DFT results

According to r2SCAN meta-GGA, barium magnesium nitride (Ba₃MgN) [#221] has a mass density of 4.090 g/cc, an average nearest-neighbour interatomic distance of 3.073 Å, a length of lattice vector a of 5.675 Å and an avg. NN distance at the Ba site (2 neighbors) of 2.838 Å.
According to r2SCAN meta-GGA, rubidium barium thorium selenide (Rb₂BaThSe₄) [#10] has a mass density of 4.949 g/cc, an average nearest-neighbour interatomic distance of 3.117 Å, a length of lattice vector a of 8.007 Å, a lattice constant b of 4.521 Å, a lattice parameter c of 8.351 Å and a β angle of the conventional unit cell of 108.1 degrees.
According to r2SCAN meta-GGA, the Zr-Nb-W compound ZrNb₂W₃ [#123] has a mass density of 13.13 g/cc, an average nearest-neighbour interatomic distance of 2.800 Å, a length of lattice vector a of 3.247 Å, a lattice parameter c of 9.939 Å and an avg. NN distance at the Zr site (8 neighbors) of 2.916 Å.
According to HSE06 hybrid DFT, CsRbSn2Br6 [R32] has a mass density of 3.962 g/cc, an average nearest-neighbour interatomic distance of 3.083 Å, a length of lattice vector a of 8.270 Å, a lattice parameter c of 19.85 Å, an average distance from Cs to its 9 nearest neighbors of 3.977 Å and an average distance from Rb to its 9 nearest neighbors of 3.921 Å.
At the DFT (PBEsol) level, ordered Ti₂Mg₀.₇₅Cd₀.₂₅ [#12] shows a mass density of 4.354 g/cc, an average nearest-neighbour interatomic distance of 2.781 Å, a length of lattice vector a of 7.900 Å, a lattice constant b of 7.989 Å, a lattice parameter c of 7.148 Å and a β angle of the conventional unit cell of 106.1 degrees.
At the r2SCAN meta-GGA level, hafnium molybdenum vanadium carbide (Hf₂Mo₃VC₆) [#156] shows a mass density of 9.888 g/cc, an average nearest-neighbour interatomic distance of 2.182 Å, a length of lattice vector a of 3.120 Å, a lattice parameter c of 15.29 Å and an avg. NN distance at the Mo site (6 neighbors) of 2.197 Å.
At the r2SCAN meta-GGA level, indium aluminum antimonide (In₅AlSb₆) [#156] shows a mass density of 5.388 g/cc, an average nearest-neighbour interatomic distance of 2.793 Å, a length of lattice vector a of 4.575 Å, a lattice parameter c of 22.64 Å and an avg. NN distance at the Sb site (4 neighbors) of 2.812 Å.
According to r2SCAN meta-GGA, Hf₃Ti₃Mo₂WCu₃ [#44] has a mass density of 10.64 g/cc, an average nearest-neighbour interatomic distance of 2.753 Å, a length of lattice vector a of 4.508 Å, a lattice constant b of 13.53 Å, a lattice parameter c of 6.374 Å and an average distance from Mo to its 8 nearest neighbors of 2.759 Å.
At the HSE06 hybrid DFT level, MgZn3SSe3 [Cm] shows a mass density of 4.403 g/cc, an average nearest-neighbour interatomic distance of 2.426 Å, a length of lattice vector a of 13.36 Å, a lattice constant b of 4.018 Å, a lattice parameter c of 6.986 Å and a β angle of the conventional unit cell of 100.1 degrees.
At the DFT (PBEsol) level, Li2CdGeSe2Te2 [C2] shows a mass density of 4.734 g/cc, an average nearest-neighbour interatomic distance of 2.496 Å, a length of lattice vector a of 13.23 Å, a lattice constant b of 5.994 Å, a lattice parameter c of 5.974 Å and a β angle of the conventional unit cell of 115.0 degrees.
At the r2SCAN meta-GGA level, silver zinc oxide (Ag₂ZnO₄) [#88] shows a mass density of 7.083 g/cc, an average nearest-neighbour interatomic distance of 2.008 Å, a length of lattice vector a of 5.583 Å, a lattice parameter c of 10.38 Å and an avg. NN distance at the Zn site (8 neighbors) of 2.366 Å.
According to r2SCAN meta-GGA, titanium vanadium tungsten nitride (TiVWN₃) [#174] has a mass density of 9.566 g/cc, an average nearest-neighbour interatomic distance of 2.119 Å, a length of lattice vector a of 4.874 Å, a lattice parameter c of 2.740 Å and an avg. NN distance at the V site (6 neighbors) of 2.112 Å.
According to r2SCAN meta-GGA, TaNbAsN [#7] has a mass density of 9.201 g/cc, an average nearest-neighbour interatomic distance of 2.161 Å, a length of lattice vector a of 4.846 Å, a lattice constant b of 4.995 Å, a lattice parameter c of 6.239 Å and a β angle of the conventional unit cell of 119.9 degrees.
According to r2SCAN+rVV10, Sn₃TaSe₆Te₂ [#10] has a mass density of 6.414 g/cc, an average nearest-neighbour interatomic distance of 2.692 Å, a length of lattice vector a of 6.814 Å, a lattice constant b of 3.784 Å, a lattice parameter c of 12.71 Å and a β angle of the conventional unit cell of 90.21 degrees.
According to r2SCAN meta-GGA, Cu₂HgSnSe₂Te₂ [#42] has a mass density of 6.501 g/cc, an average nearest-neighbour interatomic distance of 2.533 Å, a length of lattice vector a of 8.578 Å, a lattice constant b of 8.600 Å, a lattice parameter c of 11.90 Å and an average distance from Cu to its 4 nearest neighbors of 2.505 Å.
According to r2SCAN meta-GGA, RbYSTe [#160] has a mass density of 4.317 g/cc, an average nearest-neighbour interatomic distance of 3.026 Å, a length of lattice vector a of 4.273 Å, a lattice parameter c of 24.37 Å and an avg. NN distance at the Rb site (6 neighbors) of 3.490 Å.